First-principles data

PBEsol gives CrVLa$_2$O$_6$ (P4/mmm) a magnetic moment of 0.46 μB/atom.